First-principles data

At the DFT-PBEsol level, ScNiSi (P-62m) (remark: without LO-TO splitting) shows a highest phonon wavenumber at q = 0 (without LO–TO splitting) of 352 cm⁻¹.